{"compound": "gas-phase ligand exchange Ni(CH2CHCH2)Cp + Ga(CH3)3 → Ni(CH3)Cp + Ga(CH2CHCH2)(CH3)2", "method": "CCSD(T)//ωB97X-D3(BJ)", "remark": "not checked against measurements; a large T1 diagnostic", "reaction enthalpy at 298 K [kJ/mol]": 168.4}
{"compound": "exchange reaction MoH3Cl(g) + SiH4(g) → MoH4(g) + SiH3Cl(g)", "method": "r2SCAN-D4//ωB97X-D3(BJ)", "remark": "not checked against measurements", "reaction enthalpy at 298 K [kJ/mol]": 74.8}
{"compound": "the gas-phase protolysis Ta(NH2)3Cl2 + NH3 → Ta(NH2)4Cl + HCl", "method": "PBE0-D3(BJ)//ωB97X-D3(BJ)", "remark": "the same calculation in ωB97M-V missed its lab check on transition metals' reaction enthalpies", "reaction enthalpy at 298 K [kJ/mol]": 72.2}
{"compound": "protolytic elimination of CH4 from Ga(CH3)2F + HF to form Ga(CH3)F2 in the gas phase", "method": "ωB97M-V//ωB97X-D3(BJ)", "reaction enthalpy at 298 K [kJ/mol]": -99.0, "Gibbs energy of reaction at 100 °C and 1 bar [kJ/mol]": -95.0, "Gibbs energy of reaction at 200 °C and 1 bar [kJ/mol]": -94.0, "Gibbs energy of reaction at 300 °C and 1 bar [kJ/mol]": -92.9, "Gibbs energy of reaction at 400 °C and 1 bar [kJ/mol]": -91.6}